First-principles data

At the r2SCAN+rVV10 with PBEsol's Born charges and ε∞ level, rutile TiO2 with 2 Al for Ti and 1 O vacancy in 8 formula units (lowest arrangement found, (100) film at +2% biaxial strain, space group P1, the ideal rutile cell's axes, single domain at 0 K and fixed strain) (remark: this method missed its lab check; undoped rutile TiO2 comes out much too soft) shows a relative permittivity normal to the film between −1 and +1 MV/cm of 28.1, an out-of-plane induced polarization at 1 MV/cm (stiffer sense) of 2.37 μC cm⁻² and an energy density ∫E dP on charging to 1 MV/cm in the stiffer of the two out-of-plane directions of 1.18 J/cm³. At the LDA level, Y-substituted BaTiO3 perovskite (2 Y replacing Ti, 1 O vacancy, 8-f.u. cell) (lowest-energy config. found, stress = 0, SG P1, pseudocubic a ≤ b ≤ c, single domain, 0 K, const. strain) (remark: the same calculation in r2SCAN+rVV10 missed its lab check) shows an ε_r along c between E = −1 and +1 MV/cm of 29.0, a field-induced polarization at 1 MV/cm along c (stiffer field polarity) of 2.38 μC cm⁻², a U_stored (1 MV/cm, E ∥ c, stiffer polarity) of 1.18 J/cm³, an induced polarization P_ind at E = 1 MV/cm (along c, softer polarity) of 2.57 μC cm⁻² and an energy storage density at 1 MV/cm in the softer direction along the c axis of 1.31 J/cm³. According to LDA, the 16-formula-unit anatase TiO2 cell containing 2 Ga_Ti and 1 oxygen vacancy (V_O) (lowest-energy config. found, stress = 0, SG P2/m, ideal anatase axes, a ≤ b, single domain, const. strain, T = 0 K) (remark: the same calculation in r2SCAN+rVV10 missed its lab check; its symmetry isn't settled) has a b-axis relative permittivity between −1 and +1 MV/cm of 44.9, an induced dielectric polarization P_ind (E ∥ b, 1 MV/cm) of 3.89 μC cm⁻² and a b-axis energy storage density (ESD) at 1 MV/cm of 1.94 J/cm³. According to PBEsol, the 12-formula-unit anatase TiO2 cell containing 2 Lu_Ti and 1 oxygen vacancy (V_O) (most stable configuration found, cell and ions fully relaxed, P1 symmetry, ideal anatase axes (a ≤ b), single-domain response at fixed strain, T = 0 K) (remark: the same calculation in r2SCAN+rVV10 missed its lab check) has an a-axis large-signal dielectric constant κ for a ±1 MV/cm field swing of 52.4, a dielectric polarisation induced along a by a 1 MV cm⁻¹ field in the lower-permittivity sense of 4.01 μC cm⁻², an energy-storage density W at E = 1 MV/cm (E ∥ a, stiffer sense) of 1.91 J/cm³, a field-induced polarization along a at 1 MV/cm (softer sense) of 5.09 μC cm⁻² and a stored energy density ∫E dP from 0 to 1 MV/cm along a, in the softer sense of 2.54 J/cm³. At the PBEsol level, a perovskite SrTiO3/LaScO3 (111) superlattice (2 and 2 cation planes in turn, stress-free, space group P1, pseudocubic axes a ≤ b ≤ c, single domain at 0 K and fixed strain) (remark: the same calculation in r2SCAN+rVV10 missed its lab check; the cell is polar, so this may be a frozen ferroelectric's response; omits the quantum motion that keeps real SrTiO3 non-polar) shows a finite-field dielectric constant along the stacking direction between ±1 MV/cm of 52.7, a polarization induced by 1 MV/cm (normal to the layers, in the stiffer sense) of 4.45 μC/cm², an energy density stored at 1 MV/cm (normal to the layers, in the stiffer sense) of 2.19 J/cm³, a polarization induced by 1 MV/cm (normal to the layers, in the softer sense) of 4.69 μC/cm² and an energy density stored at 1 MV/cm (normal to the layers, in the softer sense) of 2.35 J/cm³. At the PBEsol level, perovskite SrTiO3 ((110) film at +1% biaxial strain, space group Cc, pseudocubic axes a ≤ b, single domain at 0 K and fixed strain) (remark: the same calculation in r2SCAN+rVV10 missed its lab check; seems to include a switch that may be irreversible; the cell is polar, so this may be a frozen ferroelectric's response; omits the quantum motion that keeps real SrTiO3 non-polar) shows a relative permittivity normal to the film between −1 and +1 MV/cm of 286, an out-of-plane induced polarization at 1 MV/cm (stiffer sense) of 10.55 μC cm⁻² and an energy density ∫E dP on charging to 1 MV/cm in the stiffer of the two out-of-plane directions of 4.40 J/cm³. According to LDA, the rutile phase of TiO2 ((111) layer at 50% of the full epitaxial strain imposed by RhO2, C2/m symmetry, ideal rutile setting with a ≤ b, single-domain response at constant strain and 0 K) (remark: the same calculation in r2SCAN+rVV10 missed its lab check; its symmetry isn't settled; undoped rutile TiO2 comes out much too soft) has a relative permittivity normal to the film between −1 and +1 MV/cm of 244, a field-induced polarization perpendicular to the film at 1 MV/cm of 21.49 μC cm⁻² and an energy stored per unit volume at a through-thickness field of 1 MV/cm of 8.94 J/cm³. At the r2SCAN+rVV10 with PBEsol's Born charges and ε∞ level, anatase TiO2:Sn (1 Sn_Ti per 8 f.u.) ((101) film at -2% biaxial strain, space group Cm, the ideal anatase cell's axes, single domain at 0 K and fixed strain) (remark: this method missed its lab check) shows a relative permittivity normal to the film between −1 and +1 MV/cm of 58.2, an out-of-plane induced polarization at 1 MV/cm (stiffer sense) of 4.95 μC cm⁻² and an energy density ∫E dP on charging to 1 MV/cm in the stiffer of the two out-of-plane directions of 2.46 J/cm³. At the PBEsol level, rutile TiO2 with 1 Hf for Ti in 8 formula units ((001) film at +2% biaxial strain, space group P1, the ideal rutile cell's axes a ≤ b, single domain at 0 K and fixed strain) (remark: the same calculation in r2SCAN+rVV10 missed its lab check; functionals disagree on how polar it is; the cell is polar, so this may be a frozen ferroelectric's response; undoped rutile TiO2 comes out much too soft) shows a relative permittivity normal to the film between −1 and +1 MV/cm of 207, an out-of-plane induced polarization at 1 MV/cm (stiffer sense) of 18.03 μC cm⁻² and an energy density ∫E dP on charging to 1 MV/cm in the stiffer of the two out-of-plane directions of 8.68 J/cm³. At the r2SCAN+rVV10 with PBEsol's Born charges and ε∞ level, TiO2 anatase ((112) film, -3% epitaxial strain, C2/c phase, ideal anatase axes, a ≤ b, monodomain, at constant strain and T = 0 K) (remark: this method missed its lab check) shows a relative permittivity normal to the film between −1 and +1 MV/cm of 57.0, a field-induced polarization perpendicular to the film at 1 MV/cm of 4.96 μC cm⁻² and an energy stored per unit volume at a through-thickness field of 1 MV/cm of 2.47 J/cm³. At the r2SCAN+rVV10 with PBEsol's Born charges and ε∞ level, a rutile-type TiO2–GeO2 superlattice with (110) interfaces (2 and 2 cation planes in turn, stress-free, space group Pmma, the ideal rutile cell's axes a ≤ b, single domain at 0 K and fixed strain) (remark: this method missed its lab check; the soft mode is very sensitive to the pseudopotentials; undoped rutile TiO2 comes out much too soft) shows a finite-field dielectric constant along the stacking direction between ±1 MV/cm of 26.3, a change in cross-plane polarization from 0 to 1 MV/cm of 2.24 μC cm⁻² and a stored energy density at an out-of-plane field of 1 MV/cm of 1.13 J/cm³. At the r2SCAN+rVV10 with PBEsol's Born charges and ε∞ level, (Sr, H) co-doped anatase TiO2 (1 Sr_Ti + 2 H_i in 16 f.u.) (most stable configuration found, cell and ions fully relaxed, C2 symmetry, ideal anatase axes (a ≤ b), single-domain response at fixed strain, T = 0 K) (remark: this method missed its lab check) shows a b-axis relative permittivity between −1 and +1 MV/cm of 43.3, a field-induced polarization at 1 MV/cm along the b axis, for the stiffer field polarity of 3.73 μC cm⁻², a stored energy density ∫E dP from 0 to 1 MV/cm along b, on the stiffer side of the P–E curve of 1.86 J/cm³, an induced polarisation along the b axis at 1 MV/cm (softer polarity) of 3.76 μC cm⁻² and an energy stored per unit volume in a 1 MV/cm field along the softer of the ±b directions of 1.88 J/cm³. At the PBEsol level, rutile-phase TiO2 doped substitutionally with 1 Al in place of Ti and interstitially with 1 H per 8 formula units (lowest-energy configuration sampled, (110) thin film at -2% biaxial epitaxial strain, space group P1, axes referred to ideal rutile with a ≤ b, monodomain at 0 K and constant strain) (remark: the same calculation in r2SCAN+rVV10 missed its lab check; the cell is polar, so this may be a frozen ferroelectric's response; undoped rutile TiO2 comes out much too soft) shows a relative permittivity normal to the film between −1 and +1 MV/cm of 64.1, an out-of-plane induced polarization at 1 MV/cm (stiffer sense) of 4.58 μC cm⁻² and an energy density ∫E dP on charging to 1 MV/cm in the stiffer of the two out-of-plane directions of 2.20 J/cm³. According to LDA, the anatase polymorph of TiO2 with 1 La and 1 V incorporated substitutionally at Ti sites for every 8 formula units (lowest-energy configuration found, relaxed at zero stress, space group Cm, ideal anatase axes a ≤ b, single domain, clamped, 0 K) (remark: the same calculation in r2SCAN+rVV10 missed its lab check; functionals give different space groups; the cell is polar, so this may be a frozen ferroelectric's response) has a b-axis relative permittivity between −1 and +1 MV/cm of 58.2, an induced dielectric polarization P_ind (E ∥ b, 1 MV/cm) of 5.07 μC cm⁻² and a b-axis energy storage density (ESD) at 1 MV/cm of 2.36 J/cm³. According to LDA, rutile TiO2 with 6 Zr for Ti in 8 formula units (one quasi-random cell, stress-free, space group Cm, the ideal rutile cell's axes a ≤ b, single domain at 0 K and fixed strain) (remark: the same calculation in r2SCAN+rVV10 missed its lab check; the cell is polar, so this may be a frozen ferroelectric's response; undoped rutile TiO2 comes out much too soft) has a b-axis relative permittivity between −1 and +1 MV/cm of 47.8, a field-induced polarization at 1 MV/cm along the b axis, for the stiffer field polarity of 4.07 μC cm⁻², a stored energy density ∫E dP from 0 to 1 MV/cm along b, on the stiffer side of the P–E curve of 1.99 J/cm³, an induced polarisation along the b axis at 1 MV/cm (softer polarity) of 4.22 μC cm⁻² and an energy stored per unit volume in a 1 MV/cm field along the softer of the ±b directions of 2.13 J/cm³. At the LDA level, perovskite LaAlO3 ((001) film at +3% biaxial strain, space group Imma, pseudocubic axes a ≤ b, single domain at 0 K and fixed strain) (remark: not checked against measurements) shows a relative permittivity normal to the film between −1 and +1 MV/cm of 23.2, a field-induced polarization perpendicular to the film at 1 MV/cm of 1.96 μC cm⁻² and an energy stored per unit volume at a through-thickness field of 1 MV/cm of 0.98 J/cm³. At the r2SCAN+rVV10 with PBEsol's Born charges and ε∞ level, a rutile TiO2 supercell (8 formula units) with 1 Sc and 1 Ta substituting for Ti atoms (minimum-energy arrangement among those tried, cell and ions relaxed to zero stress, Cm, a ≤ b along the undistorted rutile axes, single-domain state, fixed cell, 0 K) (remark: this method missed its lab check; functionals give different space groups; seems to include a switch that may be irreversible; the cell is polar, so this may be a frozen ferroelectric's response; undoped rutile TiO2 comes out much too soft) shows a b-axis relative permittivity between −1 and +1 MV/cm of 210, a field-induced polarization at 1 MV/cm along the b axis, for the stiffer field polarity of 15.51 μC cm⁻², a stored energy density ∫E dP from 0 to 1 MV/cm along b, on the stiffer side of the P–E curve of 6.16 J/cm³, an induced polarisation along the b axis at 1 MV/cm (softer polarity) of 21.57 μC cm⁻² and an energy stored per unit volume in a 1 MV/cm field along the softer of the ±b directions of 6.44 J/cm³. At the r2SCAN+rVV10 with PBEsol's Born charges and ε∞ level, Sr2TiO4:Pb (Ruddlesden-Popper structure, 2 Pb in place of Sr per 4 f.u.) (lowest arrangement found, stress-free, space group P-1, the ideal Ruddlesden-Popper cell's axes a ≤ b, single domain at 0 K and fixed strain) (remark: this method missed its lab check) shows an a-axis large-signal dielectric constant κ for a ±1 MV/cm field swing of 75.5, an induced dipole moment per unit volume along a at 1 MV/cm of 6.60 μC cm⁻² and a W_st (1 MV/cm, E ∥ a) of 3.21 J/cm³. According to LDA, perovskite SrTiO3:Ba (1 Ba_Sr per 4 f.u.) ((110) film at 0% biaxial strain, space group Pm, pseudocubic axes a ≤ b, single domain at 0 K and fixed strain) (remark: the same calculation in r2SCAN+rVV10 missed its lab check; for one orientation of the dopants; seems to include a switch that may be irreversible; the cell is polar, so this may be a frozen ferroelectric's response; its symmetry isn't settled; omits the quantum motion that keeps real SrTiO3 non-polar) has a relative permittivity normal to the film between −1 and +1 MV/cm of 282, an out-of-plane induced polarization at 1 MV/cm (stiffer sense) of 11.79 μC cm⁻² and an energy density ∫E dP on charging to 1 MV/cm in the stiffer of the two out-of-plane directions of 4.73 J/cm³.